First-principles data

We ran r²SCAN+DMFT at 600 K with a fixed double counting, paramagnetic on Fe₇Ni₈Ge₈ (F4̄3m, no. 216) (double counting: fixed, kelvin: 600) and found that its Eg (DMFT, paramagnetic) is 0.0 eV, its largest dynamically screened local magnetic moment along a single axis in the paramagnetic phase (DMFT) is 2.32 μB and its largest instantaneous local magnetic moment along one axis from DMFT is 2.64 μB.
We ran r²SCAN+DMFT at 600 K with a fixed double counting, paramagnetic on Mn₄Rh₃Te₄ (P4̄3m, no. 215) (double counting: fixed, kelvin: 600) and found that its Eg (DMFT, paramagnetic) is 0.0 eV, its largest dynamically screened local magnetic moment along a single axis in the paramagnetic phase (DMFT) is 4.02 μB and its largest instantaneous local magnetic moment along one axis from DMFT is 4.11 μB.
When Co₃PtN (Pm3̄m, no. 221) (double counting: fixed, kelvin: 600) is calculated with r²SCAN+DMFT at 600 K with a fixed double counting, paramagnetic, the Eg (DMFT, paramagnetic) is 0.0 eV.
When CsSc₄FeOsTe₂ (P4/mmm, no. 123) (double counting: fixed, kelvin: 1000) is calculated with r²SCAN+DMFT at 1000 K with a fixed double counting, paramagnetic, the Eg (DMFT, paramagnetic) is 0.0 eV.
When Mn₅GeB₂ (I4/mcm, no. 140) (double counting: fixed, kelvin: 600) is calculated with r²SCAN+DMFT at 600 K with a fixed double counting, paramagnetic, the Eg (DMFT, paramagnetic) is 0.0 eV and the largest dynamically screened local magnetic moment along a single axis in the paramagnetic phase (DMFT) is 1.55 μB.
We ran r²SCAN+DMFT at 600 K with a fixed double counting, paramagnetic on TaMnCo₂Sb₂ (I4̄2d, no. 122) (double counting: fixed, kelvin: 600) and found that its Eg (DMFT, paramagnetic) is 0.0 eV, its largest dynamically screened local magnetic moment along a single axis in the paramagnetic phase (DMFT) is 3.70 μB and its largest instantaneous local magnetic moment along one axis from DMFT is 3.84 μB.
We ran r²SCAN+DMFT at 1200 K with a fixed double counting, paramagnetic on Hf2MnCo3 (R-3m) (double counting: fixed, kelvin: 1200) and found that its Eg (DMFT, paramagnetic) is 0.0 eV and its largest instantaneous local magnetic moment along one axis from DMFT is 2.50 μB.
When CuOsO4 (Cmmm) (double counting: following, kelvin: 600) is calculated with r²SCAN+DMFT at 600 K, paramagnetic, the Eg (DMFT, paramagnetic) is 0.0 eV.